Simulation summary

GGA-PBE gives α-Ge a Vickers hardness (empirical estimate) of 6.651 GPa, a longitudinal speed of sound in a polycrystal of 4.859 km/s, a transverse speed of sound in a polycrystal of 2.959 km/s and an elastic Debye temperature of 337.5 K. In the lab, it shows a microindentation hardness of 800 kgf/mm² (single crystal), a longitudinal speed of sound of 5.5 km/s (single crystal), a transverse speed of sound of 3.18 km/s (298 K, quasi-isotropic) and a Debye temperature of 366 K (cubic, 300 K). DFT-LDA predicts that zincblende InSb has a Vickers hardness (empirical estimate) of 3.265 GPa, a longitudinal speed of sound in a polycrystal of 3.591 km/s, a transverse speed of sound in a polycrystal of 1.918 km/s and an elastic Debye temperature of 198.0 K. When InSb (F-43m) is measured, the Knoop hardness is 2.2 GPa, the longitudinal speed of sound is 3.59 km/s (293 K), the transverse speed of sound is 1.91 km/s (293 K) and the Debye temperature is 200 K (calorimetric, limit at 0 K). PET-OMAD-S (machine-learned potential) gives Al4 N3 P1 (P-43m) a Vickers hardness (empirical estimate) of 10.85 GPa, a longitudinal speed of sound in a polycrystal of 9.241 km/s, a transverse speed of sound in a polycrystal of 4.920 km/s and an elastic Debye temperature of 702.3 K. revPBE gives zinc-blende InAs (F-43m) a Vickers hardness (empirical estimate) of 3.810 GPa, a longitudinal speed of sound in a polycrystal of 3.901 km/s, a transverse speed of sound in a polycrystal of 2.195 km/s and an elastic Debye temperature of 233.8 K. Experimentally, it has a Knoop hardness of 330 kgf/mm² (298 K), a longitudinal speed of sound of 4.35 km/s, a transverse speed of sound of 2.35 km/s and a Debye temperature of 249 K (sphalerite). GGA-PBEsol gives Ga4 N3 P1 (P-43m) a Vickers hardness (empirical estimate) of 12.10 GPa, a longitudinal speed of sound in a polycrystal of 6.803 km/s, a transverse speed of sound in a polycrystal of 3.825 km/s and an elastic Debye temperature of 534.3 K. optB86b-vdW gives zincblende GaSb (F-43m) a Vickers hardness (empirical estimate) of 4.345 GPa, a longitudinal speed of sound in a polycrystal of 3.991 km/s, a transverse speed of sound in a polycrystal of 2.301 km/s and an elastic Debye temperature of 246.9 K. In the lab, GaSb (F-43m) shows a Knoop hardness of 450 kgf/mm² (25 g load, orientation-dependent), a longitudinal speed of sound of 4.26 km/s (298 K), a transverse speed of sound of 2.52 km/s and a Debye temperature of 265 K (bulk value). MACE-MPA-0 (machine-learned potential) predicts that diamond (C) has a Vickers hardness (empirical estimate) of 60.60 GPa, a longitudinal speed of sound in a polycrystal of 16.02 km/s, a transverse speed of sound in a polycrystal of 10.73 km/s and an elastic Debye temperature of 1951 K. Experimentally, it has a microindentation hardness of 100 GPa (diamond), a longitudinal speed of sound of 18.2 km/s (diamond, 298 K), a transverse speed of sound of 12.3 km/s (diamond, derived from measured elastic constants) and a Debye temperature of 1860 K (diamond, approximate). PET-OMat-S (machine-learned potential) predicts that zinc-blende InP (F-43m) has a Vickers hardness (empirical estimate) of 4.645 GPa, a longitudinal speed of sound in a polycrystal of 4.656 km/s, a transverse speed of sound in a polycrystal of 2.593 km/s and an elastic Debye temperature of 288.5 K. In experiments on it, the hardness is 520 kgf/mm² (zincblende), the longitudinal speed of sound is 5.13 km/s (zincblende, 300 K), the transverse speed of sound is 3.1 km/s and the Debye temperature is 425 K.